Task: estimate the DFT (r2SCAN) result for Ti4H3 (I-43d).
Answer: net magnetization 0.00 μB per atom

Q: What does r2SCAN+D4 give for Ti(SeO3)2 (P-3)?
A: The net magnetization is 0.00 μB per atom.

Task: estimate the DFT (r2SCAN) result for MgPH (C2).
Answer: net magnetization 0.00 μB per atom

Q: What does r2SCAN+rVV10 give for Cu3HgTeI3 (C222_1)?
A: The net magnetization is 0.00 μB per atom.

Task: estimate the DFT (PBE) result for BSeF (Amm2).
Answer: net magnetization 0.00 μB per atom

Q: What does DFT (r2SCAN) give for Ti2AsN (P6_3/mmc)?
A: The net magnetization is 0.00 μB per atom.

Q: What does DFT (PBE) give for PbHgSiSe4 (I-4)?
A: The net magnetization is 0.00 μB per atom.

Q: What does DFT (r2SCAN) give for CaCo2B2 (I4/mmm)?
A: The net magnetization is 0.00 μB per atom.